NaLaZr2O6 [Fm-3m, No. 225]
functional: DFT-PBEsol
remark: doubtful: it includes the strain energy of another functional's geometry
ΔE relative to I-42m: 105.3 meV/atom